DFT results

We ran PBE+D3(BJ) on Mo₂S₃Se in Pmn2₁, No. 31 (+3% biaxial strain in (010), no Poisson relaxation) and found that its average nearest-neighbor distance ⟨dNN⟩ is 2.442 angstrom, its d_min(Mo–first shell) is 2.412 angstrom and its distance from molybdenum to the furthest atom in its first coordination sphere is 2.542 angstrom.
When SnMgS₂ in P4mm, No. 99 (in the unit cell of CdSnS₂) is calculated with rev-vdW-DF2, the average nearest-neighbor distance ⟨dNN⟩ is 2.598 angstrom and the average of the 4 shortest interatomic distances from the Mg site is 2.521 angstrom.